Computed values

- Nb3AlC2 in P63/mmc: r²SCAN DOS within ~0.4 eV of EF 0.267 states/eV per atom
- ScTi3C4 in Cmmm: DFT-LDA DOS within ~0.2 eV of EF 0.272 states/eV per atom
- CuGaC2O6 in R-3: revPBE (remark: doubtful) hole effective mass (harmonic mean over directions) 4.787 m0
- Ag2Al3 in P-3m1: GGA-PBE density ρ 5.404 g/cm3, average distance from each atom to its closest neighbor 2.615 angstrom, a 4.393 angstrom, c lattice constant 5.455 angstrom, average distance from the Al site to the atoms in its nearest-neighbour shell 2.878 angstrom
- Ho3Ni11C4 in P6/mmm: GGA-PBE E_f -0.15 eV per atom
- Hg4SSeTe2 in P3m1, +0.8% [0001] uniaxial strain: GGA-PBE energy difference ΔE with respect to the unstrained lattice 0.333 meV per atom, uniaxial stress σ (positive in tension) 0.406 GPa
- zinc-blende Si0.5Ge0.5 in F-43m: GFN1-xTB (tight binding) Voigt–Reuss–Hill shear modulus 38.98 GPa, isotropic Young's modulus in the Voigt–Reuss–Hill (VRH) scheme 99.93 GPa, ΔE (vs. Cm phase) 18.43 meV per atom, Poisson's ratio (Hill) 0.282, theoretical Vickers hardness (Hv, empirical model) 5.886 GPa
- spinel ZnGa2O4 in Fd-3m: GGA-PBEsol calculated E_gap 2.47 eV